DFT results

Compound	Symmetry	System	Functional	Remark	Result
clean (0001) surface of ruthenium	-	C atom (in CH3; bonded to 3 H, and to 3 Ru of the surface) of the adsorbed product of the step GaMe3 → GaMe2* + Me*, θ = 0.99 nm⁻²	r²SCAN on r²SCAN+rVV10 geometries	the product may have lower forms	Bader charge of C (ground state) -0.44 e; Bader charge of C (with the core hole, counting its charge) -1.20 e; adsorbate's gain of Bader electrons with the core hole (which overstates the charge transfer) 0.71
vacant O site near the interface of orthorhombic-phase Hf$_{0.5}$Zr$_{0.5}$O$_2$(100) on amorphous SiO$_2$	-	site bonded to 2 Hf and 2 Zr, 3.0 Å on the orthorhombic Hf$_{0.5}$Zr$_{0.5}$O$_2$ side of interface 1	HSE06	one site in one model	net spin moment (charge state -1) 1 μB; shortest distance across the vacancy, Zr-Hf (charge state -1) 3.42 Å; largest Hirshfeld spin of one atom, on Zr (charge state -1) 0.52 μB
Si	-	selenium at a substitutional site complexed with sulfur at a substitutional site (SeSi–SSi), charge +2, atom: S with 3 Si at 2.28 to 2.29 Å, part of the defect	PBEsol ΔSCF on r²SCAN geometries	such values missed their lab check, which had only other elements; one k-point can split like atoms by about 0.3 eV; less sure, as charge may have moved towards the hole	core-level S 2p binding-energy shift (relative to S on Si's site at charge 0) 0.49 eV
gas-phase dissociative ionization e⁻ + MoO2Cl2(NMe3) → MoOCl2(NMe3)⁺ + O + 2 e⁻	-	-	ωB97M-V//ωB97X-D3(BJ)	not checked against measurements	thermochemical threshold energy at 0 K 12.43 eV
gaseous ScH⁺	-	doublet, cation of: scandium monohydride	ωB97X-D3(BJ)	-	zero-point energy 0.104 eV; harmonic wavenumber 1670 cm-1
near-interfacial V_O defect containing 2 added H atoms, a-HfO$_2$ on a-InGaZn$_4$O$_7$	-	at a depth of 1.8 Å in amorphous InGaZn$_4$O$_7$ from interface 1	HSE06	one site in one model; shallow levels aren't counted; the passivant doesn't stay bonded at the defect	stable charge across the gap of amorphous InGaZn4O7 4 e
Ca-doped Al$_{0.67}$Sc$_{0.33}$N in the planar-constrained layered hexagonal phase (6.25% cation substitution, compensating vacancies at 2.08% of N sites)	-	relaxed lattice parameters and positions (zero stress), one Al$_{29}$Sc$_{16}$Ca$_3$N$_{47}$ SQS, no configurational averaging	GGA-PBEsol	not checked against measurements	lattice constant a 3.491 Å; lattice constant c 4.293 Å
initially bare CoSi2(111), ending in a Si-Co-Si trilayer, after adsorbing 8.2 H per nm²	-	reaction H(g) → H(surface), 1.10 nm² cell	RPBE//r²SCAN+rVV10	not checked against measurements	mean reaction energy (from zero up to this coverage) -2.57 eV
the reaction cyclo[CCHCH(O)CHCHCH]* + O* → cyclo[CCCH(O)CHCHCH]* + OH* on Mo(321)	-	-	rev-vdW-DF2	-	C-H distance in the transition state (breaking bond) 1.62 Å; H-O distance in the transition state (forming bond) 1.26 Å; magnitude of the transition state's imaginary frequency (rigid slab) 1522 cm-1; net Bader charge on the adsorbate in the transition state -2.89 e; zero-point correction to the forward barrier -0.13 eV
Ta	No. 229	hop of a single Mg impurity into an adjacent Ta vacancy, jump vector (0.5, 0.5, 0.5) in fractional coordinates, jump length 2.86 Å	GGA-PBEsol	not checked against measurements	energy barrier 0.55 eV
CH$_2$NH–NiSi(010) adsorption system (nickel/silicon surface termination, Miller indices in the b < a < c setting)	-	-	r²SCAN+rVV10//rev-vdW-DF2	the same calculation in rev-vdW-DF2 missed its lab check on binding energies	harmonic free energy of adsorption at 10 Pa (200 °C) -1.49 eV; harmonic free energy of adsorption at 10 Pa (300 °C) -1.22 eV; harmonic free energy of adsorption at 10 Pa (400 °C) -0.94 eV
perovskite modification of GdScO$_3$	-	epitaxial (001) film, +2% in-plane biaxial strain, P21/m symmetry, axes a$_{pc}$ ≤ b$_{pc}$	LDA	the same calculation in PBEsol on the r2SCAN+rVV10 structure missed its lab check	optical permittivity along a 4.93; optical permittivity along b 4.68; optical permittivity along c 4.94
sinoite (Si$_2$N$_2$O)	-	carbon incorporated on the nitrogen sublattice complexed with carbon incorporated on the nitrogen sublattice (CN–CN), charge +1, spin 1/2, about C1 symmetry, nucleus: Si with 1 O at 1.61 Å, 2 N at 1.72 Å and 1 C at 1.87 Å, 1.87 Å from the atom with the most spin	HSE06	this charge is never the stable one	net spin on the atom (in its Voronoi cell) 0.002 electrons; net s spin on the atom (in its PAW sphere) -0.003 electrons; net p spin on the atom (in its PAW sphere) -0.008 electrons; net d spin on the atom (in its PAW sphere) 0.003 electrons
amorphous indium gallium zinc oxide with an atomic ratio of In:Ga:Zn = 10:1:1	-	O atom (neighbours Zn at 1.99 Å (which has 5 O), In at 2.00 Å (5 O), In at 2.05 Å (5 O)), defect-free, melt-quenched sample 2, broadened by 1 eV, energy scale aligned to the experimental peak of ZnO	r²SCAN with a full core hole	such values missed their lab check; a learned potential made the glass	peak energy of the O K-edge absorption (5th of 5 peaks) 545.2 eV
amorphous InGaZnO4 of low density (5.53 g/cm³)	-	O atom (bonded to 1 In and 2 Ga at 1.80 to 2.25 Å), defect-free, quenched sample 1	LAK on r²SCAN geometries	such values missed their lab check; a learned potential made the glass	quadrupole coupling C_Q of ¹⁷O 4.34 MHz
[Pt(OH)$_2$(H$_2$O)$_4$]2+ = [Pt(OH)$_3$(H$_2$O)$_3$]+ + H+ (aqueous)	-	-	DLPNO-CCSD(T)/CBS//B3LYP-D4 plus ωB97M-V/SMD solvation with no outer waters and a literature proton hydration energy	the same calculation in ωB97M-V/SMD missed its lab check; the method's mean absolute error on like measurements is 4.4 log units	pKa at 25 °C -8.1
isolated neutral Ar–Ti atom pair	-	lowest state found, referenced to the free atoms	scalar-relativistic MP2	not checked against measurements	interaction energy (0.2 Å apart) 7684.4 eV; interaction energy (0.25 Å apart) 4937.2 eV; interaction energy (0.3 Å apart) 3254.5 eV; interaction energy (0.35 Å apart) 2225.8 eV; interaction energy (0.4 Å apart) 1580.3 eV; interaction energy (0.45 Å apart) 1151.4 eV
m-ZrO$_2$($\bar{1}$11) hydroxylated with 4.5 bridging OH nm⁻²	-	HfCl4 adsorbed on a full inhibitor layer of aniline (bound by aniline + OH* → C6H6N* + H2O; 2.3 per nm²), 1.33 nm² of surface per supercell	transition-state theory on optB88-vdW//r²SCAN+rVV10	not checked against measurements; with estimated vibrations	Arrhenius activation energy of molecular desorption (250 °C) 1.35 eV; log10 of the rate constant of molecular desorption in s⁻¹ (150 °C) 1.2; log10 of the rate constant of molecular desorption in s⁻¹ (250 °C) 4.3; log10 of the rate constant of molecular desorption in s⁻¹ (350 °C) 6.3
Hf$_{0.5}$Zr$_{0.5}$O$_2$:Ga (Pca2₁, 6.25% cation-site substitution, 1.56% of O sites vacant for charge balance)	-	biaxially strained (0%) (111) film, one Hf$_{15}$Zr$_{15}$Ga$_2$O$_{63}$ special quasi-random supercell, monodomain state, direction 1 the long axis and direction 3 the polar axis, with P measured from fluorite	r²SCAN+rVV10	not checked against measurements	elastic constant C44 76 GPa; elastic constant C55 69 GPa; elastic constant C66 108 GPa
*(CH$_3$)$_3$CN → *CH$_3$C(CH$_2$)(CH$_3$)N + *H on Mo$_5$Si$_3$(110) (Si-terminated)	-	-	RPBE//rev-vdW-DF2	not checked against measurements	reaction energy (each species adsorbed separately) 0.12 eV
a-Si$_3$N$_4$ with 4.3 NH$_2$/nm² and 4.3 NH/nm²	-	reaction RuO4 → RuO4* (in which the surface's Si-N bond parts) at a full inhibitor layer of butylamine (bound by BuNH2 → C4H11N*; 1.7 per nm²), less one molecule per cell,, A = 1.16 nm², P = 10 Pa	transition-state theory on optB88-vdW//r²SCAN+rVV10	not checked against measurements; a lower path may exist; from a constrained structure, not a true saddle; its edge-sharing tetrahedra may be unusually reactive; one patch of a glass that a learned potential made; other bonds change too; the adsorbed precursor is ionized, so this holds only at about one per cell; the slab has a lower form; with estimated vibrations	log10 of the net rate per site in s⁻¹, ignoring competing reactions (150 °C) -19.4; log10 of the net rate per site in s⁻¹, ignoring competing reactions (250 °C) -15.3; log10 of the net rate per site in s⁻¹, ignoring competing reactions (350 °C) -12.7
gas-phase adduct of RhCl(PF3) with H2 preceding oxidative addition to form RhH2Cl(PF3)	-	triplet	ωB97X-D3(BJ)	-	H-H distance (bond that the reaction breaks) 0.78 Å; H-H Mayer bond order (bond that the reaction breaks) 0.84; Rh-H distance (shorter bond that the reaction forms) 2.16 Å; Rh-H Mayer bond order (shorter bond that the reaction forms) 0.15; Rh-H distance (longer bond that the reaction forms) 2.18 Å; Rh-H Mayer bond order (longer bond that the reaction forms) 0.16
F-43m SiGe with [Tl_Si] = 1.5×10²¹ cm⁻³ (6.25% of Si sites)	-	ordered-alloy model without spin-orbit coupling, periodic arrangement of neutral dopant atoms, undoped bulk r2SCAN cell dimensions	HSE06 on r²SCAN geometries	not checked against measurements	Fermi level below the valence band edge (undoped host with as many holes in rigid bands) 0.446 eV; density of states at the Fermi level (undoped host with as many holes in rigid bands) 5.4e+21 per eV per cm³
the gas-phase reaction HfCpCl3 + Si(NH2)4 → Hf(NHSi(NH2)3)Cl3 + CpH	-	second reactant: a molecular model of an amino group; surface modeled: silicon nitride	transition-state theory with Eckart tunneling on r²SCAN-D4//ωB97X-D3(BJ)	not checked against measurements; the pair has a much lower bound form, so the molecule may stay on the site instead; another of the model's groups binds in the highest saddle, which may lie too low	log10 of the rate constant in cm³ molecule⁻¹ s⁻¹ (100 °C, high-pressure limit) -21.6; log10 of the rate constant in cm³ molecule⁻¹ s⁻¹ (200 °C, high-pressure limit) -20.5; log10 of the rate constant in cm³ molecule⁻¹ s⁻¹ (300 °C, high-pressure limit) -19.8; log10 of the rate constant in cm³ molecule⁻¹ s⁻¹ (400 °C, high-pressure limit) -19.2